excess fluorine atom in a-Ti35Al15N50, in one cell, at the most stable site, with nearby atoms Al 1.81, Ti 2.05, N 2.52 Å away, without zero-point energy by PBEsol on rescaled r²SCAN geometries (remark: not checked against measurements; a most stable site has a host atom moved to another place, and a lower one may have been missed; a learned potential made the glass) -> absorption energy per atom at the most stable site relative to F2 gas -4.48 eV
an extra Cl atom in amorphous Ta4N5, mean over cells, without zero-point energy by PBEsol on rescaled r²SCAN geometries (remark: not checked against measurements; a most stable site has a host atom moved to another place, and a lower one may have been missed; the glass itself settled at a site, which makes this unsure; a learned potential made the glass) -> absorption energy per atom at the most stable site relative to Cl2 gas -0.72 eV